a-Ti$_{0.33}$Si$_{0.67}$/Si interface model 3 with Al_Si in plane 2 (site 1, 4 Si in the first shell)
functional: a tunnelling model on r2SCAN (VASP, relaxed)
common logarithm of the specific contact resistance ρ$_{c}$ in Ω·cm²: -9.20

Sn dopant occupying void site 2, surrounded by 1 Ti and 6 Si atoms, in the film of amorphous-Ti$_{0.50}$Si$_{0.50}$-on-Si contact sample 4
functional: a tunnelling model on HSE06 + spin-orbit coupling
common logarithm of the specific contact resistance ρ$_{c}$ in Ω·cm²: -9.10

arsenic dopant replacing silicon at film site 13, next to 6 Ti and 1 Si atoms, in sample 8 of an amorphous Ti$_{0.50}$Si$_{0.50}$ contact to silicon
functional: a tunnelling model on r2SCAN (VASP, relaxed)
common logarithm of the specific contact resistance ρ$_{c}$ in Ω·cm²: -9.16

P for Ge in plane 2 (site 1, with 2 Ge and 2 Si as neighbours) at a contact of amorphous Ti0.50(Si,Ge)0.50 on Si0.5Ge0.5, sample 2
functional: a tunnelling model on r2SCAN (VASP, relaxed)
common logarithm of the specific contact resistance ρ$_{c}$ in Ω·cm²: -9.29

As_Ge at film site 17 of the a-Ti$_{0.50}$(Si,Ge)0.50/Si$_{0.5}$Ge$_{0.5}$ contact (wide sample 3, neighbors: 5 Ti, 1 Ge, 3 Si)
functional: a tunnelling model on HSE06 + spin-orbit coupling
common logarithm of the specific contact resistance ρ$_{c}$ in Ω·cm²: -8.80

a-Ti$_{0.50}$Si$_{0.50}$/Si interface model 1 with B_Si in plane 5 (site 1, 4 Si in the first shell)
functional: a tunnelling model on r2SCAN (VASP, relaxed, k points: 4)
common logarithm of the specific contact resistance ρ$_{c}$ in Ω·cm²: -9.34

substitutional gallium impurity at the a-Ti$_{0.50}$(Si,Ge)0.50-on-Si$_{0.5}$Ge$_{0.5}$ contact (sample 13, atomic plane 3, Si site 1, first shell of 1 Ge and 3 Si)
functional: a tunnelling model on HSE06 + spin-orbit coupling
common logarithm of the specific contact resistance ρ$_{c}$ in Ω·cm²: -9.14

In for Si in plane 1 (site 3, with 2 Ti and 3 Si as neighbours) at a contact of amorphous Ti0.50Si0.50 on Si, sample 10
functional: a tunnelling model on r2SCAN (VASP, relaxed)
common logarithm of the specific contact resistance ρ$_{c}$ in Ω·cm²: -8.72

B_Si in the film at the a-Ti$_{0.33}$(Si,Ge)0.67/Si$_{0.5}$Ge$_{0.5}$ interface (sample 3, site 2, neighbors: 2 Ti, 3 Ge, 1 Si)
functional: a tunnelling model on r2SCAN (VASP, relaxed)
common logarithm of the specific contact resistance ρ$_{c}$ in Ω·cm²: -9.03

Al_Ge at the a-Ti$_{0.33}$(Si,Ge)0.67/Si$_{0.5}$Ge$_{0.5}$ contact (plane 3, site 3, 3 Ge + 1 Si neighbours, sample 4)
functional: a tunnelling model on HSE06 + spin-orbit coupling
common logarithm of the specific contact resistance ρ$_{c}$ in Ω·cm²: -9.18

Se for Si in the film (site 6, with 7 Ti and 2 Si as neighbours) at a contact of amorphous Ti0.50Si0.50 on Si, wide sample 3
functional: a tunnelling model on HSE06 + spin-orbit coupling
common logarithm of the specific contact resistance ρ$_{c}$ in Ω·cm²: -9.22

P dopant occupying Si site 1 in plane 2 of an amorphous Ti$_{0.50}$Si$_{0.50}$ contact to Si (1 Ti and 4 Si nearest neighbors, sample 7)
functional: a tunnelling model on r2SCAN (VASP, relaxed)
common logarithm of the specific contact resistance ρ$_{c}$ in Ω·cm²: -9.33